DFT results

compound, symmetry, system, functional, remark, result
CoIn₂, "Fddd, no. 70", "uniaxial ε_[001] = +1.5%, ε⊥ = 0", r2SCAN+SOC, "doubtful: the average over energy may be far from the value at the Fermi level itself, and can even change the other way", electronic DOS in a window of about ±0.4 eV centered on the Fermi energy 0.875 states/eV per atom
PdPt₂Ni₈, "C2/m, no. 12", -, DFT-r2SCAN, -, electronic DOS in a window of about ±0.4 eV centered on the Fermi energy 1.103 states/eV per atom; spin polarisation in the vicinity of the Fermi level -72.87 %; largest on-site spin moment 0.903 μB